HSE06 run on diamond-cubic Ge, substitutional Pt (Pt(Ge)), at the measured lattice, charge -1, spin 1/2, about Cs symmetry, nucleus: Ge with 4 Ge at 2.45 to 2.49 Å, 3.85 Å from the atom with the most spin, mean of 2 alike (remark: sensitive to the k-mesh; rough, as it's sensitive to the k-mesh; the isotropic part lacks core polarization) finished: isotropic ⁷³Ge hyperfine constant = -11.8 MHz, ⁷³Ge axial hyperfine parameter b (defined by A∥ = a + 2b) = -1.04 MHz